InAl3Sb4 (R3m), (11-20) slab, t_film = 4.4 Å / PBEsol / VBM depth below vacuum 5.1 eV
tungsten(IV) telluride, S_Te center in a sheet, 1/24 substitution / HISS+SOC (remark: doubtful) / VBM depth below vacuum 4.8 eV
Li2Ba2PSb (P-6m2), (11-20) surface, 4.7 Å film / HSE06 / VBM depth below vacuum 2.9 eV
elemental silicon (P21/m), (001) slab, H-terminated 15.7 Å slab / HISS / VBM depth below vacuum 4.7 eV